- monoclinic zirconia, Rh_Zr center, charge -2, spin 1/2, about C1 symmetry: hybrid DFT (HSE06) (remark: this charge is never the stable one) combined contribution of all oxygen atoms to the net spin magnetisation 0.16 electrons, combined contribution of all rhodium atoms to the net spin magnetisation 0.82 electrons, combined contribution of all zirconium atoms to the net spin magnetisation 0.02 electrons
- gas-phase abstraction by NH2 from Ni(tmeda)Cl2, giving Ni(CH3N(CH2)CH2CH2N(CH3)CH3)Cl2 and NH3, tmeda: tetramethylethylenediamine: r2SCAN-D4//ωB97X-D3(BJ) (ωB97X-V for some structures) (remark: the same calculation in ωB97M-V missed its lab check on activation energies; spin-contaminated) activation enthalpy at 298 K relative to the separated reactants on the doublet surface -9.3 kJ/mol
- the aqueous oxidation of the Si-H bond of Si(GeH3)(SiH3)2-H (a cluster model of SiGe) by H2O2, 3 further explicit waters, etchant at 1 mol/L, multistep oxidation: ωB97M-V/SMD//B3LYP-D4 (remark: this method missed its lab check; in ωB97M-V/SMD it lies below a neighboring minimum, so is no barrier from that side) G(TS1) − ΣG(isolated reactants) at 25 °C (Si–O bond formation and 2 H transfers) 104.2 kJ/mol
- hexagonal V2AlC (vanadium aluminum carbide) (P6_3/mmc, no. 194), migration of the iridium interstitial: DFT (r2SCAN) local magnetic moment on Ir in the most stable configuration 0 μ_B, relaxation volume in the lowest-energy state 17.8 Å³, closest Ir-Al contact in the lowest-energy structure 2.25 angstrom, closest Ir-V contact in the lowest-energy structure 2.48 angstrom
- the reaction TiI* → Ti* + I* on Al-terminated Al3Ti(110) precovered with 10.7 C per nm², 1.4 nm² cell: rev-vdW-DF2 (remark: this method missed its lab check on clean surfaces' barriers; the surface itself rearranges; the layer has a lower arrangement that the search missed; may include a further rebuilding of the surface) intrinsic activation energy of the surface step, from the adsorbed reactant 0.26 eV
- organosilicate glass (SiCOH) in porous form (methyl:Si = 2:3, cell formula Si27C18O45H54), reaction Si-CH3 + CH3OH → Si-OCH3 + CH4 of one molecule with one Si-CH3 bond, at one 1.84 Å bond picked for a low transition state, with the attacked Si bonded to 3 O and 1 C, and the leaving C to 3 H and 1 Si at angles of 111°, 111° and 112° to the bond: r2SCAN+rVV10 (remark: this method missed its lab check on reaction energies; the glass is a bond-switching model) reaction free energy ΔG (T = 25 °C, p = 1 bar for each gas, byproduct desorbed into the gas) -1.20 eV, reaction free energy ΔG (T = 400 °C, p = 1 bar for each gas, byproduct desorbed into the gas) -1.11 eV, reaction free energy ΔG (T = 900 °C, p = 1 bar for each gas, byproduct desorbed into the gas) -0.97 eV
- 4H-silicon carbide (P6_3mc, no. 186), (As_Si–B_C) defect complex, 4H polytype, charge +1, spin 1/2, on the quasi-cubic site of C and the quasi-cubic site of Si, about C1 symmetry, nucleus: Si with 3 C at 1.87 to 1.91 Å and 1 B at 1.98 Å, 1.98 Å from the atom with the most spin: hybrid DFT (HSE06) (remark: probably depends on the cell's size) Voronoi spin population of the atom 0.054 electrons, p-orbital spin population in the atom's PAW sphere 0.031 electrons, atomic d spin population ρ_d (PAW sphere) 0.012 electrons
- Ba-doped antipolar orthorhombic Pbca Hf0.25Zr0.75O2 with 6.25% Ba on the cation sites and 3.12% charge-compensating O vacancies on the O sites, stress-free, one quasi-random Zr23Hf7Ba2O62 cell: DFT (PBEsol) (remark: not checked against measurements) shortest cell edge in the pseudocubic setting 5.014 angstrom, length of the middle pseudocubic axis 5.130 angstrom, largest of the three pseudocubic cell lengths 5.285 angstrom
- single Sn adatom at a close-packed step of Mo(110): transition-state theory on PBEsol with r2SCAN+rVV10's prefactor (remark: the same calculation in r2SCAN+rVV10 missed its lab check on barriers; the prefactor is assumed, and may be tenfold off) interlayer mass-transport rate per path, exchange mechanism, downward, at 25 °C 1.6e-05 s⁻¹, interlayer mass-transport rate per path, exchange mechanism, downward, at 100 °C 0.042 s⁻¹, interlayer mass-transport rate per path, exchange mechanism, downward, at 250 °C 350 s⁻¹, interlayer mass-transport rate per path, exchange mechanism, downward, at 400 °C 52000 s⁻¹
- Si(110), with one F on each top Si atom, etch step (*Si)SiF3 + H2O(g) → *SiH + SiF3(OH)(g) (H2O breaking the last Si-Si back bond; once the site has reacted with 2 F2), 1.25 nm² cell: r2SCAN+rVV10 (remark: so low a frequency is only rough) TS imaginary frequency (lower bound) 88 cm-1
- As-doped wurtzite GaN (4.17% anion substitution), stress-free, Ga48N46As2 cell: hybrid DFT (HSE06) (remark: not checked against measurements) squared thickness-mode coupling factor k_t² 1.5 %
- (001)-oriented anatase TiO2 after surface hydroxylation (4.7 × 10¹⁴ terminal OH groups/cm²), C atom (bonded to H, O and C) of intact adsorbed MeCHO, coverage 0.78 per nm²: r2SCAN ΔSCF on r2SCAN+rVV10 geometries (remark: not checked against measurements; the real surface's full reconstruction is left out; at best metastable, as a reacted form is lower) initial-state part of the C 1s shift (relative to C bonded to H, O and C in gaseous MeCHO) 1.39 eV
- substrate-free Hf0.5Zr0.5O2 film with a thickness of 6 cation layers, cut parallel to the (100) plane of the polar Pca21 crystal, polar axis c, Hf and Zr in alternate planes, with 1 HCl taken up on each face per 26 Å² cell: HSE06 on r2SCAN+rVV10 geometries (remark: not checked against measurements; the bare film is only metastable; sensitive to the arrangement of H) IP − IP_bare (each from the bulk valence band edge and averaged over both faces) 0.57 eV
- GaN(10-10) with one fluorine (F) on each top Ga and one H on each top N, in which 4.1 N per nm² are replaced by 3 F each, removal of one surface atom as GaF3(g), 0.99 nm² cell: rev-vdW-DF2//r2SCAN+rVV10 (remark: not checked against measurements; an upper bound) energy of removal at the most favourable site found, using surface ligands where any are needed 1.97 eV
- a regular As-As bond near the interface of Al2O3 on As-terminated GaAs(001), 1.5 Å into the GaAs from interface 2, the lower As-terminated (001) face of GaAs against Al2O3, total charge +1, reaction: among the atoms of As-H-As, a step that breaks As-H, As-As and O-Al and forms As-As, As-Al and O-H: HISS (remark: one path at one site in one model; a more direct path may be much lower; an end point may not be fully relaxed; more than one step, with one saddle converged; not checked against measurements) forward reaction barrier 2.78 eV
- amorphous In-Zn mixed oxide with a molar In-to-Zn ratio of 1:2, O atom (bonded to 3 In and 1 Zn at 1.92 to 2.48 Å), defect-free, quenched sample 5: r2SCAN with semicore states (remark: such values missed their lab check; a learned potential made the glass) oxygen-17 quadrupolar coupling C_Q -1.94 MHz
- OH-terminated amorphous InGaZnO4 (6.9 OH nm⁻²), band of the rock of CH3 bonded to C (mixed with the twist of CH2 bonded to C and Zn; the higher in wavenumber of 2 such; one mode per cell) at the reacting site before the step O-H* + O-ZnEt* → (O)2Zn* + C2H6 (earlier: ZnEt2 binds at O-H and loses Et as C2H6), 1.2 nm² cell: r2SCAN+rVV10 (remark: not checked against measurements; one small patch, and a learned potential made the glass) IR band intensity per simulation cell (electric field along the surface normal) 0.0 km/mol
- one Hf atom on suspended single-layer 1H-MoTe2 with two vertically aligned Te vacancies, one per face, where it lands: r2SCAN+rVV10 Q_B(Hf) 1.12 e, Hf magnetic moment (Hirshfeld) 0.00 μ_B, net magnetic moment (spin) 0.0 μ_B, shortest Hf–Mo distance d_min 2.62 angstrom
- Al(CH3)2F adsorbate on Ni2Al3(10-11), Al-terminated: detailed balance with unit sticking on optB88-vdW//rev-vdW-DF2 (remark: the same calculation in rev-vdW-DF2 missed its lab check on binding energies) log₁₀ of the desorption rate coefficient in s⁻¹ at 200 °C -1.7, log₁₀ of the desorption rate coefficient in s⁻¹ at 300 °C 1.6, log₁₀ of the desorption rate coefficient in s⁻¹ at 400 °C 3.8
- NH2- and NH-containing a-Si3N4 in a rearranged atomic configuration, one impact of a neutral 25 eV Ne atom, incident along the normal, on a line that passes 1.12 Å from N 4.2 Å below the top and 0.41 Å from Si 5.2 Å below the top, slab at 0 K, at the moment of the greatest force on the projectile: r2SCAN molecular dynamics (remark: one trajectory, not a mean; a learned potential made the glass) force acting on the projectile 24.8 eV/Å, internuclear distance between the projectile and the closest Si atom 1.37 angstrom, projectile position along the inward surface normal, with the highest host atom as zero 4.08 angstrom, projectile kinetic energy E_k 8.48 eV
- reaction HfCpCl3* → Hf(cyclo[CCHCHCHCH])Cl3* + H* on Si-terminated HfSi(210) (axes b < c < a): harmonic transition-state theory on optB88-vdW//rev-vdW-DF2 (remark: the same calculation in rev-vdW-DF2 missed its lab check on barriers; the barrier may be too low, as DFT didn't follow the whole path) log10 k_fwd (s⁻¹) at 200 °C 4.8, log10 k_fwd (s⁻¹) at 300 °C 6.3, log10 k_fwd (s⁻¹) at 400 °C 7.3, log₁₀ of the surface reaction probability per collision from the gas phase at 300 °C 0.0
- Cu-doped CdTe (F-43m, 9.0×10²⁰ cm⁻³, 6.25% of Cd sites substituted), periodic array of neutral dopants, at the undoped r2SCAN+rVV10 lattice, no spin-orbit coupling: HSE06 on r2SCAN geometries (remark: not checked against measurements) cell volume times rms matrix element of the dopant potential between valence states separated by 0.68 Å⁻¹ and lying 0.19 eV from the band edge 120 eV Å³
- wurtzite aluminum nitride (P6_3mc, no. 186), (Si_Al–Y_Al) defect complex, in its lowest form at each charge: DD-r2SCAN (remark: not checked against measurements) defect relaxation volume in charge state -1 at E_F = E_VBM 14.0 Å³, ΔV_rel (q = -1, E_F = E_C) 7.0 Å³, biaxial strain coefficient of the formation energy ((001) plane, tensile strain positive) in charge state -1, Fermi energy at the valence-band maximum -402 meV/%, lowest slope of formation energy vs. tensile strain among defect orientations, uniaxial stress along [100], charge -1, Fermi level at the valence band maximum -183 meV/%, formation energy change per unit tensile strain under [100] uniaxial stress, highest value over orientations, q = -1, E_F at the valence band maximum -91 meV/%
- TiN(001)–amorphous Al2O3–TiN(001) junction, added O atom (bonded to 2 Al at 1.86 to 1.91 Å and 1 Ti at 1.97 Å; 1.9 Å into the amorphous Al2O3 from the electrode's outer plane) at interstitial O (1.9 Å into the amorphous Al2O3 from the electrode's outer plane) in a stack: r2SCAN ΔSCF (remark: atoms' shifts narrowly missed their lab check; one small model of the interface; the stack has a lower, rebuilt form; includes a wider rearrangement of the stack; the shift's zero is unsure by a few tenths of an eV) O 1s CLS vs. the mean BE 3–5.5 Å from the metal in defect-free a-Al2O3 -2.17 eV
- Cu-doped ZnSe (F-43m, 6.9×10²⁰ cm⁻³, 3.12% of Zn sites substituted), periodic array of neutral dopants, at the undoped r2SCAN lattice, no spin-orbit coupling: LAK on r2SCAN geometries (remark: not checked against measurements; its carriers are neither clearly free nor bound; the valence band edge is ill-defined) calculated ⟨E⟩ − E_v of the minority-spin impurity band in the bandgap 0.17 eV, calculated onset of the impurity band in the gap (minority spin, VBM set to zero) 0.09 eV, calculated E_top − E_VBM of the minority-spin in-gap impurity band 0.27 eV, occupied fraction of the minority-spin impurity band in the gap 52 %, Cu character of the minority-spin in-gap impurity band 42 %, weight on the first coordination shell of Cu of the minority-spin impurity band (IB) within the bandgap 25 %
- monoclinic BiSbTe3 (P2/m, no. 10), I_Te center, an ordered alloy, on the 2n site with 1 Sb + 2 Bi neighbours at a mean 3.04 Å: hybrid DFT (HSE06) shortest I–Bi separation, defect charge +1 3.24 angstrom, displacement of I from the lattice site in charge state +1 0.05 angstrom
- bare Si0.5Ge0.5(100) in the p(2×2) buckled-dimer reconstruction, surface Si atom (bonded to 2 Si and Ge, and to N of the adsorbate; 0.6 Å below the adsorbate-free surface's top heavy atom) beside intact adsorbed HNMe2, coverage 0.82 per nm²: r2SCAN ΔSCF on r2SCAN+rVV10 geometries (remark: one random arrangement of the alloy) Si 2p3/2 core ionization energy (relative to the vacuum level of the surface with no adsorbate, calibrated using one experimental peak) 104.78 eV, Si 2p3/2 binding energy shift relative to the substrate peak 0.57 eV, initial-state term of ΔE_B(Si 2p3/2) relative to the substrate line 0.40 eV, final-state component of the Si 2p3/2 CLS (referenced to the substrate line) 0.17 eV
- single aluminum adatom on aluminum (111) with lead on a quarter of the top-layer lattice sites: transition-state theory on RPBE (remark: not checked against measurements; a lower route may have been missed; the adatom is metastable, as it's lower once it enters or rearranges the surface; the added element's arrangement is assumed; the prefactor is assumed, and may be tenfold off) adatom-surface atom exchange rate per path at 25 °C 9300 s⁻¹, adatom-surface atom exchange rate per path at 100 °C 690000 s⁻¹, adatom-surface atom exchange rate per path at 250 °C 1e+08 s⁻¹, adatom-surface atom exchange rate per path at 400 °C 1.7e+09 s⁻¹
- HCl-mediated Ti–O bond scission in the TiO2 model cluster Ti(OH)F2-OTi(OH)3 in water, 3 further explicit waters, etchant at 1 mol/L, its parts already together, a path on which the metal first binds the new group: r2SCAN-D4/SMD//B3LYP-D4 (remark: this method missed its lab check; the vibrations don't confirm a saddle; includes the metal's uptake of water; the metal may hold too few waters; forms with a further bridge, which can be much lower, were left out) activation free energy from the separated reactants to the first transition state (Ti–Cl bond formation) at 25 °C 8.9 kJ/mol
- amorphous SiO2 slab bearing 1.4 free OH groups per square nanometer, one impact of a neutral 50 eV Ar atom, incident along the normal, aimed at a point 0.1 Å from the highest Si atom, on a line that passes 1.28 Å from O at the top and 1.96 Å from H 0.1 Å above the top, slab at 0 K, at the moment of the greatest force on the projectile: DFT (r2SCAN) (remark: not checked against measurements; one trajectory, not a mean; a learned potential made the glass) P.E. w.r.t. the resting slab and a non-interacting projectile 24.08 eV
- orthorhombic TiSi (titanium monosilicide) (Pnma, no. 62), bound Br–vacancy pair, with the vacancy on the Si site,, Br next to 5 Ti and 2 Si: r2SCAN+rVV10 on rescaled r2SCAN geometries (remark: not checked against measurements; the lowest interstitial has a host atom off its site, which may take a high barrier to reach; in the undisturbed crystal it would dissolve less, bind to vacancies more strongly and perhaps move faster; the small cell strains the interstitial, raising its energy) interstitial Br–vacancy binding energy without zero-point correction (positive = attractive) 6.55 eV, Br–vacancy binding energy (relative to interstitial Br, positive for attraction, with r2SCAN ZPE correction) 6.55 eV
- CoCl2(10-14) with a single extra CoCl2 formula unit, reaction Co* + Cl* + HBr(g) → CoBr* + HCl(g) at the added Co atom (originally bonded to 4 Cl), 1.49 nm² cell: r2SCAN+rVV10 (remark: not checked against measurements) ΔE_rxn for the ligand-uptake step -0.14 eV